crystal  system  method  remark  result
β-trisilicon tetranitride  C replacing Si neighboring Ti replacing Si, net spin 0 μB at charge -2 and 1 μB at charge -3, in a metastable form at charge -3  DD-r²SCAN  the spin is unsure; such values missed their lab check  energy released on relaxing charge state -2 from the equilibrium geometry of charge state -3 to its own 0.76 eV; SHR in charge state -2, from the geometry of charge state -3 13; 1D effective phonon energy ħΩ, charge -2, -2/-3 CCD 50 meV; energy released on relaxing charge state -3 from the equilibrium geometry of charge state -2 to its own 0.76 eV; SHR in charge state -3, from the geometry of charge state -2 13; 1D effective phonon energy ħΩ, charge -3, -2/-3 CCD 49 meV
4H-carborundum  Al replacing C, on the quasi-cubic site of C, net spin 0 μB at charge +5 and 1 μB at charge +4  DD-r²SCAN  it has rearranged away from the named sites; an unsure charge correction; such values missed their lab check  energy released on relaxing charge state +5 from the equilibrium geometry of charge state +4 to its own 0.45 eV; SHR in charge state +5, from the geometry of charge state +4 7.7; 1D effective phonon energy ħΩ, charge +5, +5/+4 CCD 51 meV; energy released on relaxing charge state +4 from the equilibrium geometry of charge state +5 to its own 0.45 eV; SHR in charge state +4, from the geometry of charge state +5 7.7; 1D effective phonon energy ħΩ, charge +4, +5/+4 CCD 52 meV